With DFT-r2SCAN, we obtain for the oxygen-oxygen pair (O_C–O_i) in 4H-silicon carbide (4H polytype, charge +2, Cs symmetry, local vibrational mode: the highest of 2, an asymmetric C-O-Si stretch) a fraction of the mode's kinetic energy on the defect O atom nearest to C of 0.70, a kinetic energy distribution (KED) fraction for one carbon atom 1.46 Å from the defect's oxygen of 0.15, a kinetic energy distribution (KED) fraction for one silicon atom 1.60 Å from the defect's oxygen of 0.12 and an angle of the vibration direction to the c-axis for the defect's oxygen atom nearest to carbon of 80 degrees.